Task: estimate the PBEsol result for Ge1 Pb4 Se1 Te4 in No. 160 (+1.6% equibiaxial strain in (0001), other strain components zero).
Answer: mean distance to the nearest neighbour 3.095 Å, shortest distance from Se to its first shell of neighbours 3.011 Å and longest distance from Se to its first shell of neighbours 3.019 Å

Q: What does PBE give for Br1 Cu2 N1 in No. 156 (at the lattice parameters of Ni2NBr)?
A: The mean distance to the nearest neighbour is 2.014 Å and the mean distance from the Cu site to its first shell of neighbours is 1.897 Å.

Task: estimate the PBE result for O4 Ti1 V1 in No. 8 (uniaxially strained by +3% along [010], zero transverse strain).
Answer: mean distance to the nearest neighbour 1.846 Å, shortest distance from Ti to its first shell of neighbours 1.778 Å and longest distance from Ti to its first shell of neighbours 2.152 Å

Q: What does PBE give for a two-dimensional (2D) nanosheet of Mo1 S1 Se1 (+2.4% uniaxial strain along the shortest lattice vector)?
A: The mean distance to the nearest neighbour is 2.452 Å, the height between the outermost atoms is 3.213 Å, the shortest distance from Mo to its first shell of neighbours is 2.414 Å, the longest distance from Mo to its first shell of neighbours is 2.547 Å and the transverse strain in the plane is -0.589 %.

Task: estimate the PBEsol result for a sheet of SnSb2Te4 (+6% uniaxial strain in its plane, at right angles to a shortest lattice vector, other dimensions held).
Answer: mean distance to the nearest neighbour 3.055 Å, height between the outermost atoms 10.69 Å, shortest distance from Te to its first shell of neighbours 2.993 Å and longest distance from Te to its first shell of neighbours 3.188 Å

Q: What does PBE+D3(BJ) give for Zn2PCl in P3m1 (+1.5% biaxial strain in the (0001) plane, other dimensions held)?
A: The mean distance to the nearest neighbour is 2.352 Å, the shortest distance from P to its first shell of neighbours is 2.255 Å and the longest distance from P to its first shell of neighbours is 2.322 Å.

Q: What does PBEsol give for Ca2ZrTiO6 in P4/mmm (on the lattice of Sr2ZrTiO6)?
A: The mean distance to the nearest neighbour is 2.124 Å and the mean distance from the Ca site to its 12 nearest neighbours is 2.847 Å.

Q: What does PBE give for a sheet of Ti3Se5S (+1% biaxial strain in its plane)?
A: The mean distance to the nearest neighbour is 2.507 Å, the height between the outermost atoms is 3.092 Å, the shortest distance from Ti to its first shell of neighbours is 2.425 Å and the longest distance from Ti to its first shell of neighbours is 2.588 Å.

Q: What does r2SCAN give for ordered HgS0.25Se0.75 in No. 156 (at the lattice parameters of Cd4SSe3)?
A: The mean distance to the nearest neighbour is 2.616 Å and the mean distance from the Hg site to its 4 nearest neighbours is 2.632 Å.

Task: estimate the PBEsol result for Li6S2HCl in C2 (remark: doubtful).
Answer: mean distance to the nearest neighbour 2.110 Å

Q: What does PBEsol give for a sheet of Hf3S4Se2?
A: The mean distance to the nearest neighbour is 2.553 Å, the height between the outermost atoms is 3.283 Å, the lattice constant a is 3.638 Å and the mean distance from the Hf site to its 6 nearest neighbours is 2.575 Å.

Task: estimate the PBE result for Ag1 Ba2 Si3 in No. 70 (uniaxially strained by +2.4% along [001], zero transverse strain).
Answer: mean distance to the nearest neighbour 2.789 Å, shortest distance from Ba to its first shell of neighbours 3.419 Å and longest distance from Ba to its first shell of neighbours 3.669 Å

Q: What does r2SCAN+D3(BJ) give for Cl3 Si1 in No. 12 (+4.5% [010]/[100] shear strain)?
A: The mean distance to the nearest neighbour is 2.030 Å, the shortest distance from Cl to its first shell of neighbours is 2.028 Å and the longest distance from Cl to its first shell of neighbours is 2.032 Å.

Task: estimate the rev-vdW-DF2 result for WHfSe2Te2 in P-6m2 (on the lattice of WMoSe2Te2).
Answer: mean distance to the nearest neighbour 2.723 Å and mean distance from the Hf site to its 6 nearest neighbours 2.881 Å

Task: estimate the LDA result for Cu1 Li2 O2 in No. 15 (uniaxially strained by -1.5% along [100], zero transverse strain).
Answer: mean distance to the nearest neighbour 1.855 Å, shortest distance from Cu to its first shell of neighbours 1.810 Å and longest distance from Cu to its first shell of neighbours 1.810 Å

Q: What does PBE give for La2SbF2Cl in P4mm (on the lattice of La2AsF2Cl)?
A: The mean distance to the nearest neighbour is 2.685 Å and the mean distance from the Sb site to its 5 nearest neighbours is 3.121 Å.

Q: What does r2SCAN give for ordered CoGe0.25Si0.75 in No. 146 (+1.5% equibiaxial strain in (0001), other strain components zero)?
A: The mean distance to the nearest neighbour is 2.319 Å, the shortest distance from Ge to its first shell of neighbours is 2.343 Å and the longest distance from Ge to its first shell of neighbours is 2.794 Å.

Task: estimate the rVV10 result for Ge2 Sb1 Sc1 Te5 in No. 156 (+3% [1-100]/[0001] shear strain).
Answer: mean distance to the nearest neighbour 2.942 Å, shortest distance from Sb to its first shell of neighbours 2.991 Å and longest distance from Sb to its first shell of neighbours 3.377 Å

Q: What does PBE+D3(BJ) give for ordered AlTe0.25Se0.5S0.25 in No. 156 (+1.5% [1-100]/[0001] shear strain)?
A: The mean distance to the nearest neighbour is 2.471 Å, the shortest distance from Se to its first shell of neighbours is 2.463 Å and the longest distance from Se to its first shell of neighbours is 2.465 Å.

Task: estimate the PBEsol result for Ba1 Fe2 O6 Ti1 in No. 123 (at the lattice parameters of BaFe2ZrO6) (remark: doubtful).
Answer: mean distance to the nearest neighbour 2.007 Å and mean distance from the Ti site to its 12 nearest neighbours 2.518 Å

Q: What does PBE give for Ba3ZnP2O in P4/mmm (remark: doubtful)?
A: The mean distance to the nearest neighbour is 2.497 Å.

Q: What does PBEsol give for Ga2 O3 in No. 148 (uniaxially strained by +2.4% along [0001], zero transverse strain)?
A: The mean distance to the nearest neighbour is 1.931 Å, the shortest distance from O to its first shell of neighbours is 1.911 Å and the longest distance from O to its first shell of neighbours is 2.143 Å.

Q: What does PBE+D3(BJ) give for In1 Te1 in No. 194 (uniaxially strained by +1.6% along [11-20], zero transverse strain)?
A: The mean distance to the nearest neighbour is 2.830 Å, the shortest distance from Te to its first shell of neighbours is 2.864 Å and the longest distance from Te to its first shell of neighbours is 2.870 Å.

Q: What does rev-vdW-DF2 give for Pt3 S5 Se1 in No. 156 (+3% equibiaxial strain in (0001), other strain components zero)?
A: The mean distance to the nearest neighbour is 2.453 Å, the shortest distance from Pt to its first shell of neighbours is 2.441 Å and the longest distance from Pt to its first shell of neighbours is 2.515 Å.